Calculated properties

## NH₃* + I* → NH₂* + HI* on Mo(321) predosed to 6.3 I per nm², A = 1.11 nm²
harmonic transition-state theory on RPBE//rev-vdW-DF2 results
lg(kf/s⁻¹) at 200 °C, site-normalised, unit coverages: -5.2
lg(kf/s⁻¹) at 300 °C, site-normalised, unit coverages: -2.2
lg(kf/s⁻¹) at 400 °C, site-normalised, unit coverages: 0.0